Simulation summary

LDA predicts that ordered Na₀.₅Li₁.₅ZrSe₃ (space group C2, No. 5) (remark: doubtful: it includes the strain energy of another functional's geometry) has an enthalpy of mixing ΔH_mix from the C2/m end members Na₂ZrSe₃ and Li₂ZrSe₃ of 8.516 meV/atom.